Relaxed structures from a DFT study of N on Si's site at the C core of the basal 30° Shockley partial in SiC (P63mc)

They can include metastable forms and reference structures, such as a clean host or a free molecule. Learned potentials proposed many of the starting structures, and made any amorphous part.

The defect in the dipole's cell (C448NSi447, charge +1), relaxed in r2SCAN:
896
Lattice="19.1785 -20.1684 -0.681 18.2296 20.1684 0.7312 0 0 12.3107" pbc="T T T"
Si 20.815 -2.2 0.133
C 15.371 -0.33 0.075
Si 11.857 0.269 0.054
C 17.274 -17.957 0.192
Si 20.838 -17.334 0.196
C 20.891 -15.444 0.249
C 20.894 -5.354 0.242
Si 19.103 -4.729 0.229
C 19.047 -2.833 0.157
C 24.43 -2.801 0.185
Si 15.482 -2.219 0.189
Si 26.208 -2.138 0.197
C 15.554 -15.434 0.285
Si 19.115 -14.809 0.26
C 19.143 -12.914 0.291
C 24.503 -12.93 0.316
Si 15.585 -12.286 0.325
Si 20.926 -12.289 0.292
C 15.591 -10.401 0.324
C 20.932 -10.399 0.303
Si 17.368 -9.771 0.302
Si 22.714 -9.765 0.323
C 17.359 -7.877 0.284
C 22.705 -7.864 0.317
Si 15.58 -7.258 0.298
Si 20.917 -7.245 0.284
C 15.556 -5.371 0.27
Si 13.777 -4.752 0.31
Si 24.472 -4.698 0.279
C 13.727 -2.857 0.269
Si 10.238 -2.296 0.347
C 13.806 -12.901 0.364
C 10.257 -10.386 0.426
C 26.289 -10.41 0.385
Si 12.036 -9.77 0.375
C 12.03 -7.884 0.355
Si 10.252 -7.275 0.414
Si 26.285 -7.214 0.393
C 10.246 -5.394 0.416
C 26.28 -5.302 0.359
Si 28.071 -9.773 0.452
C 28.067 -7.861 0.478
Si 8.475 -4.771 0.49
Si 29.895 -4.701 0.544
C 8.477 -2.878 0.523
C 31.673 -5.353 0.597
C 29.941 -2.803 0.604
Si 5.01 -2.219 0.643
Si 8.686 0.281 0.628
C 3.231 -2.839 0.661
Si 31.754 -2.193 0.69
C 5.133 -0.324 0.716
C 31.882 -0.298 0.837
Si 3.352 0.313 0.762
Si 35.425 0.321 0.837
Si 30.143 0.344 0.911
C 3.434 2.2 0.874
Si 7.05 2.797 0.948
C 8.851 2.125 1.02
C 30.204 2.243 1.026
Si 33.741 2.845 0.961
C 7.091 4.684 1.001
Si 5.303 5.339 0.967
Si 7.112 7.856 1.042
Si 28.481 2.972 1.142
Si 10.701 5.285 1.129
Si 32.018 5.376 1.069
C 10.688 7.199 1.125
C 28.491 4.828 1.163
Si 26.711 5.421 1.24
C 26.709 7.3 1.231
Si 12.473 7.849 1.208
Si 28.488 7.907 1.172
C 12.464 9.749 1.217
Si 24.927 10.401 1.226
C 24.93 12.286 1.221
Si 12.472 12.921 1.249
C 24.997 2.252 1.315
C 12.499 4.68 1.263
C 23.182 4.754 1.322
Si 16.079 5.349 1.329
Si 21.405 5.373 1.343
C 16.052 7.245 1.285
C 21.384 7.265 1.31
Si 17.829 7.876 1.305
Si 23.155 7.897 1.284
C 17.818 9.765 1.293
C 23.15 9.779 1.265
Si 14.249 10.388 1.263
Si 19.597 10.399 1.292
C 14.253 12.288 1.282
C 19.604 12.293 1.298
Si 17.827 12.915 1.308
Si 23.159 12.912 1.266
C 17.854 14.805 1.339
C 23.178 14.801 1.295
Si 16.081 15.438 1.338
Si 21.412 15.434 1.334
Si 25.072 0.352 1.437
C 14.342 2.189 1.427
C 19.703 2.215 1.428
Si 12.534 2.788 1.367
Si 17.917 2.837 1.427
Si 23.223 2.865 1.372
C 17.865 4.725 1.359
C 16.136 17.334 1.4
Si 17.925 17.964 1.416
C 23.34 -0.298 1.526
Si 19.801 0.32 1.532
C 18.01 19.859 1.494
C 18.049 -0.321 1.57
Si 14.448 0.299 1.599
C 19.937 -17.961 1.72
Si 18.17 -17.329 1.739
C 16.385 -2.844 1.728
C 21.727 -2.823 1.695
Si 18.145 -2.21 1.683
Si 23.499 -2.182 1.689
C 12.654 -0.352 1.691
C 18.218 -15.44 1.793
Si 16.448 -14.805 1.824
Si 21.792 -14.814 1.798
C 21.82 -12.917 1.829
Si 18.252 -12.289 1.834
C 18.26 -10.401 1.839
Si 20.038 -9.768 1.838
C 14.692 -7.877 1.846
C 20.029 -7.872 1.824
Si 18.246 -7.252 1.816
C 18.222 -5.363 1.779
C 23.58 -5.336 1.82
Si 16.438 -4.738 1.791
Si 21.78 -4.718 1.775
C 27.206 -2.723 1.817
Si 12.825 -2.233 1.806
C 16.472 -12.912 1.854
Si 12.924 -12.273 1.913
Si 23.606 -12.294 1.852
C 12.927 -10.394 1.905
C 23.61 -10.399 1.87
Si 14.702 -9.769 1.867
Si 25.394 -9.763 1.915
C 25.388 -7.852 1.921
Si 12.912 -7.263 1.883
Si 23.597 -7.232 1.861
C 12.89 -5.374 1.866
Si 11.112 -4.753 1.942
Si 27.19 -4.656 1.904
C 11.061 -2.823 1.949
Si 9.365 -9.771 1.973
C 9.363 -7.891 1.959
Si 7.59 -7.272 2.019
Si 28.966 -7.227 2.035
C 7.599 -5.391 2.039
C 28.975 -5.321 2.052
Si 5.837 -4.748 2.103
Si 7.659 -2.258 2.115
Si 29.052 -2.16 2.145
Si 32.581 -4.724 2.16
C 5.876 -2.853 2.161
C 32.634 -2.826 2.228
Si 2.354 -2.209 2.212
C 7.822 -0.366 2.193
Si 34.433 -2.201 2.266
C 2.444 -0.313 2.283
Si 0.68 0.318 2.311
Si 6.03 0.293 2.276
Si 27.635 0.549 2.348
C 34.526 -0.306 2.365
Si 32.765 0.329 2.402
C 6.129 2.176 2.448
Si 4.345 2.822 2.432
C 29.275 -0.294 2.455
C 32.848 2.219 2.496
C 4.396 4.712 2.489
Si 9.789 2.737 2.643
Si 31.094 2.861 2.566
C 9.792 4.645 2.636
C 31.127 4.751 2.614
Si 8.001 5.311 2.565
C 8.008 7.218 2.588
C 27.62 2.369 2.705
Si 29.371 5.42 2.694
C 29.377 7.298 2.703
Si 9.793 7.845 2.656
C 9.788 9.749 2.681
Si 11.57 10.39 2.747
Si 25.852 2.918 2.825
C 25.828 4.792 2.798
Si 13.398 5.331 2.805
Si 24.055 5.397 2.845
C 13.375 7.229 2.763
C 24.044 7.284 2.82
Si 15.155 7.866 2.812
Si 20.494 7.885 2.846
Si 25.818 7.905 2.776
C 15.144 9.758 2.808
C 20.487 9.772 2.829
C 25.816 9.781 2.757
Si 16.926 10.394 2.829
Si 22.263 10.404 2.808
C 11.57 12.297 2.773
C 16.932 12.291 2.842
C 22.269 12.294 2.808
Si 15.153 12.914 2.831
Si 20.496 12.915 2.837
C 11.608 2.137 2.903
C 22.354 2.23 2.93
C 15.191 4.713 2.87
C 20.527 4.736 2.894
Si 18.746 5.361 2.891
C 18.721 7.255 2.851
C 15.179 14.807 2.862
C 20.52 14.804 2.867
Si 18.75 15.436 2.886
C 18.802 17.331 2.943
C 26.053 -0.248 2.99
Si 22.443 0.335 3.046
C 17.037 2.206 2.977
Si 15.243 2.825 2.953
Si 20.576 2.847 2.952
C 15.399 -0.333 3.128
C 20.693 -0.312 3.091
Si 17.147 0.311 3.087
C 19.044 -2.833 3.238
Si 20.811 -2.199 3.213
C 17.274 -17.957 3.269
Si 20.838 -17.333 3.272
C 20.89 -15.443 3.327
Si 19.114 -14.809 3.337
C 15.56 -5.373 3.345
C 20.893 -5.354 3.321
Si 19.102 -4.728 3.308
C 13.738 -2.864 3.331
C 24.447 -2.789 3.262
Si 15.489 -2.222 3.257
Si 26.235 -2.119 3.281
Si 11.793 0.257 3.295
C 15.555 -15.434 3.362
C 13.807 -12.902 3.441
C 19.142 -12.914 3.369
C 24.5 -12.926 3.393
Si 15.586 -12.287 3.401
Si 20.925 -12.29 3.369
C 15.592 -10.402 3.399
C 20.932 -10.399 3.381
Si 17.369 -9.771 3.379
Si 22.714 -9.764 3.402
C 12.033 -7.888 3.433
C 17.361 -7.878 3.36
C 22.705 -7.864 3.396
Si 15.582 -7.26 3.376
Si 20.917 -7.245 3.362
C 26.282 -5.303 3.435
Si 13.782 -4.757 3.383
Si 24.478 -4.691 3.356
C 10.256 -10.385 3.504
C 26.289 -10.407 3.464
Si 12.037 -9.772 3.451
Si 28.072 -9.773 3.531
Si 10.253 -7.284 3.484
Si 26.285 -7.214 3.47
C 10.247 -5.411 3.49
C 28.067 -7.861 3.555
Si 8.476 -4.79 3.581
Si 29.893 -4.702 3.627
C 8.473 -2.913 3.642
Si 10.228 -2.316 3.597
C 31.673 -5.353 3.675
C 3.223 -2.844 3.736
C 29.937 -2.805 3.694
Si 4.999 -2.223 3.717
Si 31.749 -2.188 3.775
C 5.093 -0.326 3.789
Si 3.336 0.313 3.833
Si 8.6 0.267 3.849
C 31.863 -0.294 3.933
Si 35.429 0.321 3.914
C 3.433 2.201 3.949
Si 30.103 0.352 4.006
Si 7.037 2.806 4.028
Si 33.742 2.846 4.038
Si 5.299 5.344 4.045
C 8.813 2.137 4.099
C 30.206 2.24 4.109
C 7.083 4.693 4.079
Si 32.02 5.375 4.147
Si 7.111 7.859 4.121
C 10.219 -0.506 4.158
Si 28.475 2.928 4.229
C 28.487 4.804 4.245
Si 10.703 5.299 4.206
C 10.691 7.208 4.206
Si 28.487 7.909 4.25
C 12.503 4.688 4.335
Si 26.713 5.416 4.319
C 26.71 7.297 4.309
Si 12.474 7.852 4.287
C 12.465 9.751 4.295
C 23.15 9.779 4.342
Si 14.249 10.389 4.34
Si 24.927 10.401 4.303
C 24.931 12.286 4.296
Si 12.472 12.921 4.327
Si 23.159 12.909 4.343
C 24.997 2.261 4.39
Si 12.543 2.799 4.43
Si 23.223 2.866 4.447
C 17.863 4.725 4.438
C 23.182 4.754 4.399
Si 16.077 5.349 4.408
Si 21.405 5.373 4.42
C 16.051 7.245 4.363
C 21.384 7.266 4.387
Si 17.828 7.876 4.383
Si 23.154 7.898 4.361
C 17.818 9.765 4.37
Si 19.597 10.399 4.37
C 14.253 12.289 4.36
C 19.605 12.293 4.376
Si 17.828 12.915 4.386
C 17.855 14.805 4.416
C 23.175 14.794 4.371
Si 16.082 15.437 4.416
Si 21.41 15.431 4.41
Si 25.111 0.369 4.497
C 14.357 2.192 4.497
C 19.702 2.215 4.507
Si 17.916 2.836 4.507
C 16.137 17.333 4.477
Si 17.926 17.963 4.493
C 23.36 -0.289 4.586
Si 19.794 0.32 4.614
C 18.016 19.859 4.571
C 12.847 -0.364 4.747
C 18.035 -0.319 4.655
Si 14.537 0.299 4.661
C 19.938 -17.961 4.798
Si 18.169 -17.33 4.817
C 16.377 -2.84 4.811
C 21.731 -2.82 4.769
Si 18.14 -2.208 4.764
Si 23.504 -2.175 4.761
C 18.218 -15.44 4.872
Si 16.447 -14.805 4.902
Si 21.789 -14.811 4.876
C 16.471 -12.911 4.933
C 21.818 -12.915 4.907
Si 18.252 -12.289 4.913
Si 23.606 -12.295 4.93
C 18.259 -10.401 4.918
C 23.61 -10.399 4.949
Si 14.707 -9.776 4.944
Si 20.038 -9.768 4.917
C 14.704 -7.891 4.924
C 20.028 -7.872 4.903
Si 18.245 -7.252 4.894
Si 23.597 -7.232 4.938
C 12.926 -5.414 4.944
C 18.219 -5.363 4.858
C 23.581 -5.337 4.894
Si 16.434 -4.736 4.871
Si 21.782 -4.717 4.852
C 27.197 -2.733 4.898
Si 12.873 -2.259 4.88
Si 12.925 -12.273 4.991
C 12.928 -10.393 4.984
Si 25.394 -9.763 4.994
C 9.366 -7.886 5.04
C 25.388 -7.851 4.999
Si 12.93 -7.284 4.96
Si 11.155 -4.836 5.016
Si 27.188 -4.66 4.983
C 11.166 -3.006 5.019
Si 9.366 -9.769 5.052
Si 7.588 -7.279 5.099
Si 28.965 -7.228 5.113
C 7.59 -5.403 5.122
C 28.973 -5.325 5.131
Si 5.827 -4.759 5.18
Si 32.583 -4.725 5.237
C 5.843 -2.871 5.24
Si 7.599 -2.259 5.196
Si 29.023 -2.149 5.223
C 32.639 -2.829 5.303
Si 2.356 -2.21 5.291
Si 34.436 -2.202 5.342
C 7.618 -0.365 5.314
C 2.45 -0.314 5.37
C 34.533 -0.307 5.439
Si 0.681 0.318 5.394
Si 5.932 0.304 5.372
C 29.163 -0.263 5.516
Si 32.777 0.33 5.47
C 6.104 2.185 5.529
Si 4.334 2.832 5.511
C 32.851 2.221 5.573
Si 31.098 2.864 5.64
C 4.39 4.718 5.567
Si 8.002 5.308 5.64
Si 9.807 2.741 5.696
C 9.796 4.646 5.71
C 31.128 4.753 5.691
C 8.008 7.216 5.665
Si 9.792 7.842 5.737
C 27.591 2.373 5.778
Si 29.373 5.422 5.763
C 13.373 7.227 5.843
C 29.378 7.299 5.777
C 9.788 9.747 5.761
C 25.817 9.782 5.835
Si 11.57 10.389 5.825
C 10.251 -0.514 5.887
Si 25.837 2.929 5.9
C 25.822 4.799 5.877
Si 13.394 5.327 5.885
Si 24.052 5.401 5.922
C 18.721 7.255 5.928
C 24.042 7.286 5.898
Si 15.154 7.865 5.891
Si 20.495 7.885 5.924
Si 25.818 7.905 5.853
C 15.143 9.757 5.885
C 20.487 9.771 5.907
Si 16.926 10.393 5.907
Si 22.263 10.403 5.886
C 11.569 12.296 5.851
C 16.933 12.29 5.92
C 22.269 12.293 5.887
Si 15.153 12.914 5.909
Si 20.496 12.915 5.915
C 15.18 14.806 5.94
C 20.519 14.803 5.946
C 25.947 -0.285 6.046
C 11.639 2.155 5.959
C 22.358 2.23 6.008
Si 15.237 2.825 6.032
Si 20.578 2.847 6.03
C 15.188 4.713 5.951
C 20.528 4.736 5.971
Si 18.747 5.361 5.968
Si 18.75 15.436 5.965
C 18.802 17.331 6.023
Si 22.455 0.335 6.114
Si 27.59 0.553 6.141
C 17.033 2.207 6.059
C 15.387 -0.328 6.244
C 20.703 -0.311 6.166
Si 11.873 0.269 6.197
Si 17.142 0.312 6.188
C 17.273 -17.957 6.347
C 19.048 -2.833 6.314
C 24.43 -2.801 6.34
Si 15.487 -2.217 6.349
Si 20.815 -2.2 6.288
Si 20.835 -17.333 6.351
C 15.554 -15.434 6.441
C 20.891 -15.444 6.405
Si 19.114 -14.809 6.416
C 19.142 -12.914 6.447
Si 20.926 -12.29 6.448
C 17.36 -7.877 6.44
Si 20.917 -7.245 6.44
C 15.558 -5.372 6.427
C 20.895 -5.354 6.398
Si 19.103 -4.728 6.384
Si 24.472 -4.698 6.434
C 13.733 -2.855 6.434
Si 26.208 -2.138 6.352
C 13.806 -12.902 6.52
C 24.503 -12.933 6.47
Si 15.585 -12.287 6.48
C 15.592 -10.401 6.481
C 20.932 -10.399 6.459
C 26.289 -10.411 6.543
Si 12.037 -9.772 6.531
Si 17.368 -9.771 6.458
Si 22.714 -9.765 6.481
C 12.032 -7.888 6.511
C 22.705 -7.864 6.474
Si 15.581 -7.259 6.454
Si 26.285 -7.214 6.549
C 26.28 -5.303 6.515
Si 13.779 -4.751 6.467
Si 10.25 -2.315 6.487
C 10.257 -10.387 6.582
Si 28.071 -9.773 6.609
C 28.067 -7.861 6.634
Si 10.254 -7.283 6.573
C 10.25 -5.406 6.577
Si 8.48 -4.791 6.646
Si 29.895 -4.701 6.699
C 8.488 -2.909 6.684
C 31.673 -5.353 6.752
C 3.222 -2.844 6.82
C 29.941 -2.803 6.759
Si 4.997 -2.226 6.801
Si 31.755 -2.193 6.845
Si 8.705 0.256 6.751
C 5.09 -0.332 6.909
Si 3.33 0.312 6.936
C 31.883 -0.298 6.992
Si 35.424 0.321 6.993
C 3.43 2.2 7.03
Si 30.144 0.344 7.065
Si 7.051 2.783 7.095
Si 33.741 2.845 7.117
Si 5.304 5.335 7.12
C 8.853 2.101 7.155
C 30.204 2.242 7.181
C 7.092 4.675 7.154
Si 32.018 5.375 7.225
Si 7.112 7.854 7.199
Si 28.481 2.972 7.297
C 28.491 4.828 7.318
Si 10.692 5.273 7.293
C 10.685 7.192 7.29
Si 28.488 7.906 7.327
C 12.496 4.681 7.42
Si 26.711 5.421 7.396
C 16.052 7.245 7.441
C 26.709 7.3 7.387
Si 12.47 7.846 7.366
Si 23.154 7.897 7.439
C 12.463 9.746 7.373
C 17.818 9.765 7.448
C 23.15 9.778 7.42
Si 14.248 10.387 7.418
Si 19.597 10.399 7.447
Si 24.927 10.399 7.382
C 14.253 12.288 7.438
C 24.929 12.283 7.376
Si 12.472 12.921 7.404
Si 23.158 12.907 7.423
C 24.998 2.252 7.471
Si 12.529 2.791 7.508
Si 23.223 2.865 7.527
C 17.865 4.726 7.515
C 23.182 4.754 7.478
Si 16.079 5.35 7.485
Si 21.405 5.373 7.498
C 21.384 7.265 7.465
Si 17.829 7.876 7.461
C 19.604 12.293 7.454
Si 17.828 12.914 7.463
C 17.854 14.805 7.494
C 23.174 14.792 7.453
Si 16.081 15.437 7.494
Si 21.408 15.43 7.49
Si 25.072 0.352 7.592
C 14.338 2.192 7.58
C 19.704 2.216 7.584
Si 17.917 2.837 7.583
C 16.135 17.333 7.555
Si 17.924 17.963 7.572
C 18.008 19.859 7.65
C 18.052 -0.321 7.731
C 23.34 -0.298 7.682
Si 19.803 0.32 7.691
Si 18.147 -2.21 7.841
Si 23.5 -2.182 7.844
Si 14.443 0.303 7.757
C 19.935 -17.96 7.876
Si 18.168 -17.328 7.895
C 18.217 -15.439 7.949
C 18.222 -5.363 7.936
Si 16.439 -4.737 7.947
Si 21.781 -4.719 7.931
C 16.388 -2.844 7.887
C 21.727 -2.823 7.85
C 12.638 -0.339 7.854
Si 16.447 -14.804 7.98
Si 21.794 -14.816 7.954
C 16.472 -12.911 8.01
C 21.822 -12.919 7.985
Si 18.252 -12.289 7.99
Si 23.609 -12.3 8.008
C 18.259 -10.401 7.995
C 23.611 -10.403 8.027
Si 14.701 -9.768 8.022
Si 20.038 -9.768 7.994
C 14.691 -7.876 8.002
C 20.029 -7.872 7.98
Si 12.911 -7.261 8.038
Si 18.246 -7.252 7.972
Si 23.597 -7.232 8.017
C 12.887 -5.369 8.022
C 23.58 -5.337 7.975
C 27.207 -2.723 7.972
Si 12.82 -2.222 7.965
Si 12.924 -12.273 8.069
C 12.927 -10.394 8.062
Si 9.365 -9.772 8.13
Si 25.394 -9.765 8.071
C 9.362 -7.893 8.117
C 25.387 -7.853 8.077
Si 11.108 -4.745 8.102
Si 27.191 -4.656 8.06
C 11.05 -2.8 8.115
Si 7.589 -7.278 8.175
Si 28.965 -7.227 8.19
C 7.596 -5.397 8.197
C 28.975 -5.321 8.207
Si 5.834 -4.756 8.257
Si 32.581 -4.724 8.316
C 5.872 -2.858 8.316
Si 7.659 -2.291 8.263
Si 29.052 -2.16 8.3
C 7.817 -0.395 8.324
C 32.634 -2.826 8.383
Si 2.348 -2.209 8.37
Si 34.433 -2.202 8.422
C 2.426 -0.314 8.449
Si 6.028 0.296 8.448
C 34.525 -0.306 8.521
Si 0.669 0.319 8.471
Si 27.636 0.549 8.503
C 29.275 -0.294 8.61
Si 32.764 0.329 8.557
C 6.128 2.166 8.6
Si 4.341 2.819 8.585
C 4.4 4.706 8.644
C 32.847 2.219 8.651
Si 31.094 2.861 8.722
Si 8.002 5.29 8.719
C 8.009 7.203 8.744
Si 9.778 2.654 8.784
C 9.776 4.59 8.806
C 31.127 4.751 8.77
Si 29.371 5.419 8.85
Si 9.791 7.84 8.814
C 9.787 9.746 8.838
C 27.62 2.369 8.861
C 13.376 7.227 8.919
C 29.377 7.298 8.859
Si 25.818 7.904 8.932
C 25.816 9.78 8.913
Si 11.569 10.388 8.903
C 11.569 12.295 8.928
Si 25.852 2.918 8.98
C 15.19 4.712 9.026
C 20.527 4.736 9.049
C 25.828 4.792 8.953
Si 13.398 5.329 8.959
Si 18.746 5.361 9.046
Si 24.055 5.397 9
C 18.721 7.255 9.006
C 24.044 7.283 8.976
Si 15.155 7.865 8.968
Si 20.494 7.885 9.002
C 15.144 9.757 8.963
C 20.486 9.771 8.985
Si 16.926 10.394 8.985
Si 22.262 10.403 8.964
C 16.932 12.291 8.997
C 22.269 12.293 8.966
Si 15.152 12.914 8.986
Si 20.495 12.914 8.994
C 15.179 14.806 9.018
C 20.518 14.803 9.025
Si 18.749 15.435 9.043
C 26.054 -0.248 9.145
C 11.606 2.146 9.055
C 17.033 2.206 9.132
C 22.355 2.23 9.086
Si 15.239 2.825 9.107
Si 20.576 2.847 9.108
C 18.798 17.33 9.101
C 20.695 -0.312 9.248
Si 17.142 0.311 9.244
Si 22.444 0.335 9.202
C 15.389 -0.333 9.286
C 17.273 -17.957 9.425
Si 20.836 -17.332 9.427
C 19.046 -2.833 9.394
C 24.447 -2.789 9.417
Si 15.486 -2.221 9.412
Si 20.813 -2.199 9.369
Si 26.236 -2.119 9.436
Si 11.741 0.293 9.443
C 15.555 -15.433 9.518
C 20.891 -15.444 9.482
Si 19.114 -14.809 9.493
C 19.142 -12.914 9.524
C 24.508 -12.941 9.548
Si 20.926 -12.29 9.524
C 20.932 -10.4 9.536
Si 17.368 -9.771 9.535
C 17.359 -7.877 9.516
Si 15.58 -7.258 9.531
Si 20.917 -7.245 9.518
C 15.558 -5.372 9.501
C 20.894 -5.354 9.477
Si 13.779 -4.752 9.538
Si 19.103 -4.729 9.463
Si 24.478 -4.691 9.511
C 13.733 -2.86 9.486
C 13.807 -12.901 9.597
Si 15.585 -12.286 9.557
C 15.591 -10.4 9.555
C 26.289 -10.413 9.619
Si 12.036 -9.77 9.607
Si 22.714 -9.766 9.557
C 12.031 -7.885 9.588
C 22.705 -7.865 9.551
Si 10.252 -7.282 9.64
Si 26.285 -7.214 9.625
C 10.243 -5.404 9.646
C 26.282 -5.303 9.59
C 10.256 -10.385 9.66
Si 28.071 -9.774 9.686
C 28.067 -7.861 9.71
Si 8.474 -4.796 9.735
C 31.672 -5.353 9.831
Si 29.893 -4.702 9.782
C 8.464 -2.911 9.791
C 29.937 -2.805 9.849
Si 10.181 -2.266 9.753
C 3.225 -2.842 9.891
Si 4.999 -2.219 9.871
Si 31.749 -2.188 9.93
C 5.093 -0.323 9.945
Si 3.33 0.315 9.989
C 31.862 -0.294 10.088
Si 35.425 0.321 10.071
C 3.432 2.201 10.105
N 8.669 0.309 10.203
Si 30.103 0.352 10.161
Si 7.033 2.746 10.178
Si 33.741 2.846 10.194
C 7.106 4.647 10.233
Si 5.309 5.323 10.2
C 8.802 1.916 10.255
C 30.206 2.24 10.265
Si 32.019 5.376 10.302
Si 7.114 7.851 10.276
C 10.033 -0.387 10.396
Si 28.475 2.928 10.384
C 28.487 4.804 10.4
Si 10.699 5.279 10.357
C 10.689 7.194 10.359
Si 12.472 7.847 10.441
Si 28.488 7.909 10.406
C 24.998 2.262 10.545
C 12.503 4.685 10.49
Si 26.713 5.416 10.474
C 16.052 7.244 10.519
C 21.384 7.266 10.542
C 26.71 7.297 10.464
Si 17.829 7.876 10.538
Si 23.155 7.897 10.517
C 12.463 9.747 10.451
C 17.818 9.765 10.526
C 23.15 9.779 10.498
Si 14.248 10.387 10.496
Si 19.597 10.399 10.525
Si 24.927 10.401 10.459
C 14.253 12.288 10.515
C 19.604 12.293 10.532
C 24.93 12.286 10.454
Si 12.472 12.92 10.482
Si 17.827 12.914 10.541
Si 23.159 12.91 10.501
C 23.176 14.798 10.529
Si 12.542 2.802 10.589
Si 23.224 2.866 10.602
C 17.863 4.724 10.593
C 23.182 4.754 10.555
Si 16.077 5.348 10.563
Si 21.405 5.373 10.575
C 17.854 14.805 10.572
Si 16.081 15.437 10.572
Si 21.41 15.432 10.566
C 16.136 17.333 10.633
Si 17.924 17.963 10.65
C 23.361 -0.289 10.742
Si 25.112 0.369 10.653
C 14.349 2.189 10.651
C 19.701 2.215 10.663
Si 17.914 2.835 10.661
C 18.009 19.859 10.73
C 18.033 -0.32 10.809
Si 14.505 0.295 10.806
Si 19.793 0.319 10.769
C 21.732 -2.82 10.925
Si 18.139 -2.209 10.919
Si 23.505 -2.175 10.917
C 12.788 -0.368 10.885
C 19.938 -17.961 10.953
Si 18.169 -17.33 10.972
C 18.218 -15.44 11.027
Si 21.79 -14.811 11.031
Si 18.244 -7.252 11.049
C 18.218 -5.363 11.013
C 23.582 -5.337 11.049
Si 16.433 -4.736 11.025
Si 21.783 -4.717 11.007
C 16.376 -2.841 10.964
Si 12.859 -2.257 11.028
Si 16.447 -14.805 11.057
C 16.471 -12.911 11.088
C 21.82 -12.916 11.062
Si 12.924 -12.272 11.146
Si 18.252 -12.289 11.068
Si 23.609 -12.299 11.084
C 12.927 -10.392 11.139
C 18.259 -10.401 11.073
C 23.611 -10.402 11.102
Si 14.705 -9.773 11.1
Si 20.038 -9.768 11.072
Si 25.394 -9.764 11.148
C 14.7 -7.886 11.079
C 20.028 -7.872 11.058
Si 12.925 -7.276 11.115
Si 23.597 -7.232 11.093
C 12.915 -5.402 11.097
Si 27.188 -4.66 11.138
C 27.197 -2.733 11.053
Si 9.366 -9.767 11.208
C 9.365 -7.883 11.194
C 25.388 -7.852 11.153
Si 11.143 -4.811 11.166
C 11.138 -2.962 11.163
Si 7.588 -7.275 11.255
Si 28.965 -7.228 11.268
C 7.591 -5.396 11.276
C 28.973 -5.325 11.286
Si 5.835 -4.745 11.335
Si 7.624 -2.223 11.322
C 7.744 -0.252 11.323
Si 32.583 -4.725 11.392
C 5.863 -2.843 11.39
Si 2.357 -2.208 11.447
Si 29.023 -2.149 11.379
C 32.639 -2.829 11.459
Si 34.435 -2.202 11.498
C 2.449 -0.313 11.523
Si 0.68 0.318 11.549
Si 5.971 0.333 11.478
C 34.531 -0.307 11.596
Si 32.776 0.33 11.626
C 29.163 -0.263 11.671
C 6.101 2.195 11.686
C 32.851 2.221 11.729
Si 4.33 2.835 11.667
C 4.392 4.717 11.723
Si 31.098 2.864 11.796
C 31.128 4.753 11.847
Si 8.006 5.294 11.794
C 8.01 7.206 11.819
C 27.591 2.373 11.934
Si 9.827 2.702 11.882
C 9.793 4.617 11.854
Si 29.373 5.422 11.919
C 29.378 7.3 11.933
Si 9.793 7.84 11.887
C 9.787 9.746 11.914
C 25.822 4.799 12.033
Si 13.396 5.326 12.04
C 13.374 7.225 11.997
Si 15.155 7.865 12.046
Si 25.819 7.906 12.009
C 15.143 9.757 12.041
C 25.817 9.783 11.99
Si 11.569 10.388 11.98
Si 22.263 10.404 12.042
C 11.569 12.295 12.006
C 22.269 12.295 12.043
C 10.211 -0.479 12.08
C 11.65 2.151 12.123
Si 25.837 2.929 12.055
C 15.188 4.71 12.105
C 20.528 4.736 12.126
Si 18.747 5.361 12.123
Si 24.052 5.401 12.078
C 18.722 7.255 12.084
C 24.043 7.286 12.054
Si 20.495 7.885 12.079
C 20.487 9.772 12.062
Si 16.926 10.393 12.062
C 16.932 12.29 12.075
Si 15.153 12.913 12.064
Si 20.496 12.916 12.071
C 15.18 14.805 12.095
C 20.52 14.805 12.102
Si 18.751 15.436 12.12
C 25.947 -0.286 12.202
C 17.03 2.205 12.212
C 22.358 2.23 12.162
Si 15.235 2.822 12.188
Si 20.578 2.847 12.185
C 18.803 17.332 12.178
C 20.703 -0.312 12.32
Si 17.133 0.311 12.336
Si 22.455 0.335 12.269
Si 27.59 0.553 12.297
